## gaseous La(SiH3)Cl2, name: dichloro(silyl)lanthanum
G0W0@ωB97X-D3(BJ)//ωB97X-D3(BJ) results
remark: not checked against measurements
binding energy of occupied level 7 (counted from the highest, with levels of like energy grouped): 12.3 eV
binding energy of occupied level 8 (counted from the highest, with levels of like energy grouped): 16.8 eV
binding energy of occupied level 9 (counted from the highest, with levels of like energy grouped): 23.2 eV
binding energy of occupied level 10 (counted from the highest, with levels of like energy grouped): 23.7 eV
binding energy of occupied level 11 (counted from the highest, with levels of like energy grouped): 27.1 eV
binding energy of occupied level 12 (counted from the highest, with levels of like energy grouped): 27.5 eV

## gaseous ScCl2, name: scandium dichloride
G0W0@ωB97X-D3(BJ)//ωB97X-D3(BJ) results
remark: not checked against measurements
binding energy of occupied level 7 (counted from the highest, with levels of like energy grouped): 39.3 eV

## gaseous S(OMe)2, name: dimethoxosulfur
G0W0@ωB97X-D3(BJ)//ωB97X-D3(BJ) results
binding energy of occupied level 7 (counted from the highest, with levels of like energy grouped): 15.7 eV
binding energy of occupied level 8 (counted from the highest, with levels of like energy grouped): 16.3 eV
binding energy of occupied level 9 (counted from the highest, with levels of like energy grouped): 16.6 eV
binding energy of occupied level 10 (counted from the highest, with levels of like energy grouped): 17.4 eV

## gaseous ScCl3(py), name: trichloro(pyridine)scandium
G0W0@ωB97X-D3(BJ)//ωB97X-D3(BJ) results
remark: not checked against measurements
binding energy of occupied level 7 (counted from the highest, with levels of like energy grouped): 12.4 eV
binding energy of occupied level 8 (counted from the highest, with levels of like energy grouped): 12.7 eV
binding energy of occupied level 9 (counted from the highest, with levels of like energy grouped): 14.4 eV
binding energy of occupied level 10 (counted from the highest, with levels of like energy grouped): 15.3 eV
binding energy of occupied level 11 (counted from the highest, with levels of like energy grouped): 15.8 eV
binding energy of occupied level 12 (counted from the highest, with levels of like energy grouped): 16.3 eV